First-principles data

- In4Ga2Se5S (#156), -2.4% strain applied along the [1-100] axis: PET-MAD-S 1.6+D3(BJ) (machine-learned potential) atomic volume 27 Å3/atom
- Ir-Pb compound IrPb2 (#225): PET-MAD-S 1.6 (machine-learned potential) formation enthalpy 0.1 eV/atom